formula & symmetry & system & method & remark & result \\
\hline
α-cristobalite SiO2(101) with 4.9 single silanols per nm² & - & band of the umbrella of CH3 bonded to C (one mode per cell) at the reacting site after the step O-MoCl4* + BEt3 → O-MoEtCl3* + BEt2Cl (earlier: MoCl5 binds at O-H and loses Cl as HCl), 1.6 nm² cell & DFT-PBEsol & such values missed their lab check in r2SCAN+rVV10; the product may have lower forms & ω_harm 1303 cm⁻¹ \\
hexagonal vanadium aluminium carbide (V2AlC) & P6_3/mmc, no. 194 & Mn diffusion by exchange with a vacancy, Al-site substitutional–vacancy pair, vacancy also on the Al site & RPBE on r²SCAN geometries & the same calculation in r2SCAN missed its lab check; diffusion in real samples may be far faster & Q with thermal equilibrium vacancies (relative to bulk Al) 3.59 eV \\